DFT results

At the GGA-PBE level, Cd4SeS3 (Cm) (remark: doubtful: it includes the strain energy of another functional's geometry) shows an energy of mixing from CdSe and CdS in the P63mc structure of 5.362 meV/atom.